{"compound": "CuPdAu10", "space_group": "C2/m", "method": "vdW-DF-cx", "remark": "doubtful: it includes the strain energy of another functional's geometry", "mixing enthalpy with respect to Cmmm PdAu5 and Cmmm CuAu5 [meV atom⁻¹]": 6.489}